Computed values

formula, method, shortest distance across [Å], interface dipole [eV]
film of Ag(100) (Fm-3m) on Li2S(111) (Fm-3m), r2SCAN+rVV10, 2.59, 1.52
film of TiAl(001) (P4/mmm) on PbSe(100) (Fm-3m), r2SCAN+rVV10, 2.53, 0.239
"film of MgAg(111) (Pm-3m) on Y2SiO5(11-1) (C2/c), coincidence cell 2", r2SCAN+rVV10, 1.95, 1.57
film of YPt3(100) (Pm-3m) on Ge2As2Te5(0001) (P-3m1), r2SCAN+rVV10, 2.57, 0.823